{"compound": "Al- and Nb-codoped o-Hf0.5Zr0.5O2 (Pca2₁), Al at 12.5% and Nb at 12.5% of the cation sublattice", "system": "fully relaxed (zero stress), one Hf12Zr12Al4Nb4O64 SQS realization, single ferroelectric domain, Voigt axes 1 ∥ long lattice vector and 3 ∥ P counted from fluorite", "method": "LDA", "remark": "not checked against measurements; functionals disagree widely", "effective thin-film piezoelectric constant d33,f, clamped in plane, along c [pm/V]": -4.25}
{"compound": "gaseous Sc(SiH3)Cl", "system": "name: chloro(silyl)scandium", "method": "ωB97M-V//ωB97X-D3(BJ)", "remark": "not checked against measurements; spin-contaminated", "electron affinity (adiabatic) [eV]": 1.47}
{"compound": "diamond cubic Si", "system": "Zn on a lattice site, charge 0, spin 1, about C3v symmetry, nucleus: Si with 4 Si at 2.36 to 2.37 Å, 5.94 Å from the atom with the most spin, mean of 6 alike", "method": "PBEsol on HSE06 geometries", "remark": "the ground state is unsure; sensitive to the k-mesh; the isotropic part lacks core polarization", "²⁹Si a_iso [MHz]": -4.88, "b(²⁹Si) (A∥ = a + 2b) [MHz]": -1.93}
{"compound": "bixbyite In2O3", "system": "Fe interstitial, defect density 1e20 cm-3, +3 charge state, 5 unpaired spins, electron-phonon scattering not included", "method": "HSE06 (partly with r2SCAN force constants) + T-matrix and Boltzmann transport", "remark": "the same calculation in r2SCAN missed its lab check on dopants that give free carriers; the defect's scattering is probably a little low; leaves out scattering by the defect's spin or reorientation", "lattice thermal conductivity at room temperature with a boundary scattering length of 20 nm [W m⁻¹ K⁻¹]": 2.83, "lattice thermal conductivity at room temperature with a boundary scattering length of 100 nm [W m⁻¹ K⁻¹]": 3.79, "lattice thermal conductivity at room temperature with a boundary scattering length of 1000 nm [W m⁻¹ K⁻¹]": 5.30}
{"compound": "gas-phase dissociation MgH(OMe) → Mg(OMe) + H", "method": "ωB97M-V//ωB97X-D3(BJ)", "remark": "not checked against measurements", "bond dissociation energy at 0 K [eV]": 3.09}
{"compound": "O3 adsorbed on an amorphous Al2O3 surface carrying 7.2 F per nm²", "system": "adsorbed as the whole molecule, 0.90 per square nanometre", "method": "HSE06-D3//r2SCAN+rVV10", "remark": "not checked against measurements; the gap nearly closes, so it's sensitive to the cell and method; one small patch, and a learned potential made the glass; the surface is metastable, as it has a lower form", "binding energy to the surface (negative if bound) [eV]": -0.54}
{"compound": "HfSi", "space_group": "Pnma, No. 62", "method": "r2SCAN + defect scattering theory", "remark": "not checked against measurements; this defect holds the excess only above a site fraction of about 3e-08 at 400 °C; only the initial slope, as a whole at.% may add far less; spin-orbit coupling would change it", "off-stoichiometry residual resistivity coefficient per at.% Si excess, for Si atoms occupying Hf sites at low defect concentration [μΩ cm]": 52.7}
{"compound": "decomposition of surface-bound CHCN to surface-bound CH and CN on aluminum-terminated RuAl(100)", "method": "optB88-vdW//rev-vdW-DF2", "remark": "not checked against measurements", "energy change of the surface reaction, each species adsorbed on its own [eV]": 1.05}
{"compound": "gas-phase ligand exchange Ir(acac)(CO)2 + SiH3N(CH3)2 → Ir(N(CH3)2)(CO)2 + SiH3OC(CH3)(CHC(CH3)(O))", "system": "acac: acetylacetonate", "method": "ωB97X-D3(BJ)", "S(TS) − ΣS(isolated starting reactants) at 298 K and 1 bar for step 2 of 2 on the singlet path [J/(mol K)]": -195.0, "ZPE correction to the TS enthalpy relative to the isolated reactants (singlet surface, step 2 of 2) [kJ mol⁻¹]": 3.9}
{"compound": "zinc-blende SiGe", "system": "silicon–germanium divacancy (v_Si–v_Ge), an ordered alloy, charge +1, spin 1/2, about Cs symmetry, nucleus: Si with 3 Ge at 2.42 to 2.54 Å, 3.65 Å from the atom with the most spin, mean of 2 alike", "method": "DD-PBE0 on HSE06 geometries", "net spin within the atom's Voronoi cell [electrons]": 0.018}
{"compound": "polar orthorhombic HfO2 with Ce substituting for 12.5% of the cations", "system": "(111) epitaxial film, 0% biaxial strain, alloy modeled by one Hf28Ce4O64 SQS", "method": "PBEsol", "remark": "not checked against measurements", "tr(ε^S)/3 (static, relative)": 25.1, "clamped out-of-plane dielectric constant of the film (static)": 25.1, "mean high-frequency relative permittivity": 5.50, "static dielectric constant along the long a axis at fixed strain": 22.2, "static dielectric tensor component ε22 at constant strain": 27.1, "ε33^S (static, polar axis c)": 26.1}
{"compound": "InGaZnO4 (amorphous)", "system": "one H2 molecule, bottleneck in one cell, ring of 2 Ga + 1 In + 1 Zn + 4 O, center 1.75 Å from the closest atom of the pristine glass, closest contact d(H–O) = 1.88 Å", "method": "r2SCAN+rVV10", "remark": "not checked against measurements; a learned potential made the glass; for the intact gas, which may also react with the glass; a lower path may be missing", "permeation barrier (highest point on the lowest-barrier path through the glass, relative to the free gas) [eV]": 1.76, "overall diffusion barrier along the optimal minimum-energy path (MEP) through the glass, referenced to the lowest-energy site [eV]": 1.58, "ZPVE contribution to the permeation energy barrier [eV]": 0.19}